diamond cubic silicon [Fd-3m, cubic], Ta substitutional, charge 0, spin 1/2, about D2d symmetry, nucleus: Si with 4 Si at 2.36 Å, 8.04 Å from the atom with the most spin, mean of 8 alike | HSE (remark: the isotropic part lacks core polarization) | isotropic ²⁹Si hyperfine coupling a -1.26 MHz | axial ²⁹Si hyperfine coupling b (A∥ = a + 2b) -0.05 MHz
3C-silicon carbide, complex formed by a C vacancy defect and an interstitial H atom, 3C polytype, charge 0, spin 1/2, about C2v symmetry, nucleus: Si with 4 C at 1.89 Å, 3.01 Å from the atom with the most spin, mean of 2 alike | HSE (remark: the isotropic part lacks core polarization) | isotropic ²⁹Si hyperfine coupling a -21.5 MHz | axial ²⁹Si hyperfine coupling b (A∥ = a + 2b) -2.19 MHz
beta-silicon nitride, Fe-on-Si substitution, charge 0, spin 2, about Cs symmetry, nucleus: Si with 4 N at 1.71 to 1.74 Å, 3.08 Å from the atom with the most spin, mean of 6 alike | DD-PBE0 on HSE06 geometries (remark: the ground state is unsure; the isotropic part lacks core polarization) | isotropic ²⁹Si hyperfine coupling a -3.63 MHz | axial ²⁹Si hyperfine coupling b (A∥ = a + 2b) -0.67 MHz